TaNb4P5 (C2/m)
functional: PBEsol
cell volume per atom: 15.9 Å³ per atom